DFT results

Calculations on the (001) face of monoclinic Ti2W2C3 (C2/m) (15.4 Å film) with HISS yield a theoretical band gap of 0.0 eV.